Formula  Space group  Case  Theory  Remark  Result
baddeleyite-type HfO2  -  defect pair of a zirconium dopant on a hafnium site and the copper interstitial, energetically preferred configuration in each charge state  r2SCAN  not checked against measurements  minimum eigenvalue of the elastic dipole tensor P(q = +1), electron chemical potential at the VBM (positive for a defect that expands the host) 4.8 eV; median eigenvalue of Pij for q = +1 and EF = Ev (positive = lattice expansion) 7.9 eV; highest elastic dipole principal value for the defect with charge +1, Fermi level at the top of the valence band (expansion positive) 14.6 eV
alpha-quartz SiO2  -  defect pair of a gallium dopant on a silicon site and a magnesium dopant on a silicon site, energetically preferred configuration in each charge state  DD-r2SCAN  depends on the cell's size; not checked against measurements  minimum eigenvalue of the elastic dipole tensor P(q = -1), electron chemical potential at the VBM (positive for a defect that expands the host) -9.9 eV; median eigenvalue of Pij for q = -1 and EF = Ev (positive = lattice expansion) 12.2 eV; highest elastic dipole principal value for the defect with charge -1, Fermi level at the top of the valence band (expansion positive) 16.9 eV
HfZrO4  Pc  N on O's site next to Sc on Hf's site, an ordered alloy, in its lowest form at each charge  DD-r2SCAN  the supercell may bias an open shell's anisotropy; not checked against measurements  minimum eigenvalue of the elastic dipole tensor P(q = +1), electron chemical potential at the VBM (positive for a defect that expands the host) 0.4 eV; median eigenvalue of Pij for q = +1 and EF = Ev (positive = lattice expansion) 6.5 eV; highest elastic dipole principal value for the defect with charge +1, Fermi level at the top of the valence band (expansion positive) 12.6 eV
zinc-blende GaAs  F-43m  Ga on As's site next to a vacancy of As, in its lowest form at each charge  HSE06  -  minimum eigenvalue of the elastic dipole tensor P(q = -1), electron chemical potential at the VBM (positive for a defect that expands the host) -8.8 eV; median eigenvalue of Pij for q = -1 and EF = Ev (positive = lattice expansion) -0.2 eV; highest elastic dipole principal value for the defect with charge -1, Fermi level at the top of the valence band (expansion positive) 3.3 eV
CaF2  Fm-3m  defect pair of a missing calcium atom and a fluorine interstitial, energetically preferred configuration in each charge state  DD-r2SCAN  not checked against measurements  minimum eigenvalue of the elastic dipole tensor P(q = -1), electron chemical potential at the VBM (positive for a defect that expands the host) 6.1 eV; median eigenvalue of Pij for q = -1 and EF = Ev (positive = lattice expansion) 9.7 eV; highest elastic dipole principal value for the defect with charge -1, Fermi level at the top of the valence band (expansion positive) 9.7 eV
quartz-type GeO2  -  antimony interstitial, in the lowest-lying minimum on its diffusion path  HSE06  a rival form or path lies close; not checked against measurements  minimum eigenvalue of the elastic dipole tensor P(q = +3), electron chemical potential at the VBM (positive for a defect that expands the host) -1.0 eV; median eigenvalue of Pij for q = +3 and EF = Ev (positive = lattice expansion) 2.6 eV; highest elastic dipole principal value for the defect with charge +3, Fermi level at the top of the valence band (expansion positive) 9.8 eV
wurtzite GaN  P63mc  Mg on Ga's site next to Zn on Ga's site, in its lowest form at each charge  HSE06  not checked against measurements  minimum eigenvalue of the elastic dipole tensor P(q = -1), electron chemical potential at the VBM (positive for a defect that expands the host) 1.7 eV; median eigenvalue of Pij for q = -1 and EF = Ev (positive = lattice expansion) 8.0 eV; highest elastic dipole principal value for the defect with charge -1, Fermi level at the top of the valence band (expansion positive) 9.6 eV
MgO  -  defect pair of a lithium dopant on a magnesium site and a nitrogen dopant on an oxygen site, energetically preferred configuration in each charge state  HSE06  the supercell may bias an open shell's anisotropy; not checked against measurements  P_min (q = 0), lowest principal value of the elastic dipole tensor Pij (P > 0 for expansion) -0.2 eV; second-largest principal component of the elastic dipole tensor for charge state 0 (positive if the defect expands the lattice) 2.3 eV; elastic dipole tensor, max. principal value (q = 0, > 0 for expansion) 6.4 eV
wurtzite BeO  P63mc  Li on Be's site next to a vacancy of Be, in the lowest form on its migration path  HSE06  the pair may not be bound; a rival form or path lies close; not checked against measurements  minimum eigenvalue of the elastic dipole tensor P(q = -3), electron chemical potential at the VBM (positive for a defect that expands the host) 3.7 eV; median eigenvalue of Pij for q = -3 and EF = Ev (positive = lattice expansion) 23.6 eV; highest elastic dipole principal value for the defect with charge -3, Fermi level at the top of the valence band (expansion positive) 24.5 eV
monoclinic ZrO2  P21/c  C on O's site next to Y on Zr's site, in its lowest form at each charge  DD-r2SCAN  the supercell may bias an open shell's anisotropy; not checked against measurements  P_min (q = 0), lowest principal value of the elastic dipole tensor Pij (P > 0 for expansion) 6.3 eV; second-largest principal component of the elastic dipole tensor for charge state 0 (positive if the defect expands the lattice) 12.6 eV; elastic dipole tensor, max. principal value (q = 0, > 0 for expansion) 20.3 eV
cubic Y2O3  Ia-3  Ca on Y's site next to a vacancy of Y, in the lowest form on its migration path  HSE06  the pair may not be bound; a rival form or path lies close; not checked against measurements  minimum eigenvalue of the elastic dipole tensor P(q = -4), electron chemical potential at the VBM (positive for a defect that expands the host) 14.9 eV; median eigenvalue of Pij for q = -4 and EF = Ev (positive = lattice expansion) 15.2 eV; highest elastic dipole principal value for the defect with charge -4, Fermi level at the top of the valence band (expansion positive) 25.6 eV
rutile SnO2  -  defect pair of an indium dopant on a tin site and an indium dopant on a tin site, energetically preferred configuration in each charge state  HSE06  the pair may not be bound; not checked against measurements  minimum eigenvalue of the elastic dipole tensor P(q = -2), electron chemical potential at the VBM (positive for a defect that expands the host) 12.4 eV; median eigenvalue of Pij for q = -2 and EF = Ev (positive = lattice expansion) 13.0 eV; highest elastic dipole principal value for the defect with charge -2, Fermi level at the top of the valence band (expansion positive) 15.3 eV
Si  -  defect pair of substitutional sulfur and substitutional antimony, energetically preferred configuration in each charge state  DD-r2SCAN  -  P_min (q = 0), lowest principal value of the elastic dipole tensor Pij (P > 0 for expansion) 2.8 eV; second-largest principal component of the elastic dipole tensor for charge state 0 (positive if the defect expands the lattice) 2.8 eV; elastic dipole tensor, max. principal value (q = 0, > 0 for expansion) 12.7 eV
4H-SiC  -  vanadium dopant on a silicon site, energetically preferred configuration in each charge state  r2SCAN  not checked against measurements  P_min (q = 0), lowest principal value of the elastic dipole tensor Pij (P > 0 for expansion) 3.1 eV; second-largest principal component of the elastic dipole tensor for charge state 0 (positive if the defect expands the lattice) 5.4 eV; elastic dipole tensor, max. principal value (q = 0, > 0 for expansion) 7.7 eV
ZnTe  -  missing zinc atom, energetically preferred configuration in each charge state  DD-r2SCAN  not checked against measurements  minimum eigenvalue of the elastic dipole tensor P(q = -1), electron chemical potential at the VBM (positive for a defect that expands the host) -8.4 eV; median eigenvalue of Pij for q = -1 and EF = Ev (positive = lattice expansion) -3.3 eV; highest elastic dipole principal value for the defect with charge -1, Fermi level at the top of the valence band (expansion positive) -3.3 eV
wurtzite AlN  P63mc  Zn on Al's site next to Zn on Al's site, in its lowest form at each charge  HSE06  not checked against measurements  P_min (q = 0), lowest principal value of the elastic dipole tensor Pij (P > 0 for expansion) 5.0 eV; second-largest principal component of the elastic dipole tensor for charge state 0 (positive if the defect expands the lattice) 14.3 eV; elastic dipole tensor, max. principal value (q = 0, > 0 for expansion) 15.1 eV
Ge  -  defect pair of substitutional boron and substitutional bismuth, energetically preferred configuration in each charge state  r2SCAN  -  P_min (q = 0), lowest principal value of the elastic dipole tensor Pij (P > 0 for expansion) -3.1 eV; second-largest principal component of the elastic dipole tensor for charge state 0 (positive if the defect expands the lattice) -3.1 eV; elastic dipole tensor, max. principal value (q = 0, > 0 for expansion) -1.0 eV
CuAu-I ordered InGaAs2  P-4m2  defect pair of a sulfur dopant on an arsenic site and a missing gallium atom, ordered alloy, ground-state structure in each charge state  DD-r2SCAN  not checked against measurements  P_min (q = 0), lowest principal value of the elastic dipole tensor Pij (P > 0 for expansion) -8.3 eV; second-largest principal component of the elastic dipole tensor for charge state 0 (positive if the defect expands the lattice) -6.1 eV; elastic dipole tensor, max. principal value (q = 0, > 0 for expansion) 1.2 eV
beta-Ga2O3  C2/m  defect pair of a nitrogen dopant on an oxygen site and a zinc dopant on a gallium site, energetically preferred configuration in each charge state  DD-r2SCAN  the pair may not be bound; the supercell may bias an open shell's anisotropy; not checked against measurements  minimum eigenvalue of the elastic dipole tensor P(q = -1), electron chemical potential at the VBM (positive for a defect that expands the host) 4.3 eV; median eigenvalue of Pij for q = -1 and EF = Ev (positive = lattice expansion) 7.2 eV; highest elastic dipole principal value for the defect with charge -1, Fermi level at the top of the valence band (expansion positive) 10.1 eV
alpha-Al2O3  -  defect pair of a lanthanum dopant on an aluminum site and an yttrium dopant on an aluminum site, energetically preferred configuration in each charge state  DD-r2SCAN  not checked against measurements  P_min (q = 0), lowest principal value of the elastic dipole tensor Pij (P > 0 for expansion) 31.4 eV; second-largest principal component of the elastic dipole tensor for charge state 0 (positive if the defect expands the lattice) 61.8 eV; elastic dipole tensor, max. principal value (q = 0, > 0 for expansion) 65.1 eV
C  Fd-3m  In on C's site next to a vacancy of C, in the lowest form on its migration path  HSE06  depends on the cell's size; the same calculation in r2SCAN missed its lab check  minimum eigenvalue of the elastic dipole tensor P(q = -2), electron chemical potential at the VBM (positive for a defect that expands the host) 6.1 eV; median eigenvalue of Pij for q = -2 and EF = Ev (positive = lattice expansion) 42.0 eV; highest elastic dipole principal value for the defect with charge -2, Fermi level at the top of the valence band (expansion positive) 49.1 eV
ZnSe  -  defect pair of a missing selenium atom and a missing zinc atom, energetically preferred configuration in each charge state  HSE06  not checked against measurements  minimum eigenvalue of the elastic dipole tensor P(q = -2), electron chemical potential at the VBM (positive for a defect that expands the host) -17.1 eV; median eigenvalue of Pij for q = -2 and EF = Ev (positive = lattice expansion) -17.1 eV; highest elastic dipole principal value for the defect with charge -2, Fermi level at the top of the valence band (expansion positive) -9.9 eV
cubic BAs  -  zirconium interstitial, in the lowest-lying minimum on its diffusion path  PBEsol  not checked against measurements  P_min (q = 0), lowest principal value of the elastic dipole tensor Pij (P > 0 for expansion) 13.4 eV; second-largest principal component of the elastic dipole tensor for charge state 0 (positive if the defect expands the lattice) 13.4 eV; elastic dipole tensor, max. principal value (q = 0, > 0 for expansion) 45.8 eV
GaP  -  defect pair of a tellurium dopant on a phosphorus site and a missing gallium atom, energetically preferred configuration in each charge state  DD-r2SCAN  the spin is unsure; not checked against measurements  P_min (q = 0), lowest principal value of the elastic dipole tensor Pij (P > 0 for expansion) 0.6 eV; second-largest principal component of the elastic dipole tensor for charge state 0 (positive if the defect expands the lattice) 1.7 eV; elastic dipole tensor, max. principal value (q = 0, > 0 for expansion) 5.1 eV